[r2SCAN] YAu2Cd in Fm-3m: ΔH_f = -0.74 eV atom⁻¹
[r2SCAN+D3(BJ)-ATM] rock-salt NaBr in Fm-3m, +3.38% shear strain between [110] and [001]: strain energy = 1.015 meV atom⁻¹, shear stress τ = 0.374 GPa